{"compound": "wurtzite aluminium nitride(11-20) surface", "space_group": "P63mc, #186", "system": "d_slab = 6.3 Å", "method": "HSE03", "theoretical VBM–CBM gap [eV]": 3.74, "expt.": "bulk AlN (wurtzite, P63mc): band gap 6.2 eV (298 K)"}
{"compound": "MoTi3Si8", "space_group": "C2, #5", "system": "Mg substituting for Ti (site 2 of 2), sublattice concentration 1/15", "method": "GGA-PBE", "cell parameter a [Å]": 7.991, "b lattice parameter [Å]": 13.56, "c [Å]": 3.555, "⟨dNN⟩ (dopant site, 10-fold coordination) [Å]": 2.717, "volumetric strain based on volume per atom [%]": 0.782}
{"compound": "Ni3Sn4", "space_group": "C2/m", "system": "(001) surface, 5.0 Å film", "method": "GGA-PBEsol", "avg. NN distance rNN [Å]": 2.524, "separation of the film's two opposite outermost atomic planes [Å]": 2.972, "shortest interatomic distance d_min [Å]": 2.501}
{"compound": "Sr3GaN3", "space_group": "P63/m", "system": "(0001) surface, 10.7 Å film", "method": "PET-OMat-S (machine-learned potential)", "surface formation energy [J/m²]": 0.47}
{"compound": "cubic dimagnesium germanide(111) surface", "system": "d_slab = 11.0 Å", "method": "r²SCAN", "electron affinity (EA) [eV]": 2.53}
{"compound": "B3 aluminium arsenide", "method": "LDA", "cell parameter a [Å]": 5.636, "ρ [g cm⁻³]": 3.780, "avg. NN distance rNN [Å]": 2.441, "average bond length from As to its 4 closest atoms [Å]": 2.441, "expt.": "a = 5.66 Å (cubic, single crystal, 300 K), density 3.74 g/cm³ (zincblende, 300 K)"}
{"compound": "SnCuAg2(100) surface", "space_group": "Pmmn, #59", "system": "d_slab = 9.4 Å", "method": "GGA-PBE", "E_vac − EF [eV]": 4.47}
{"compound": "rock-salt yttrium monoarsenide", "space_group": "Fm-3m, #225", "system": "neutral Y vacancy defect, 32-atom host supercell", "method": "GGA-PBE", "DOS within ~0.4 eV of EF [states/eV per atom]": 0.273}